{"formula": "CsKInBi", "sg": "R3m", "xc": "HLE17", "CBM effective mass [mₑ]": 0.51}
{"formula": "CSe2", "sg": "Pa-3, #205", "case": "under 0.5 GPa pressure", "xc": "HSEsol", "CBM effective mass [mₑ]": 1.46}
{"formula": "Ir4As4Te3Se", "sg": "R3", "xc": "GGA-PBEsol", "remark": "doubtful", "CBM effective mass [mₑ]": 0.69}
{"formula": "Lu2OS2", "sg": "P2_1/c, #14", "case": "under 2.5 GPa pressure", "xc": "GGA-PBEsol", "remark": "doubtful", "CBM effective mass [mₑ]": 1.46}